First-principles data

CoNbO7Sr3 (Aea2) / r2SCAN+U / formation energy: -2.8 eV per atom
CaInSc (Pnma) / r2SCAN / formation energy: -0.4 eV per atom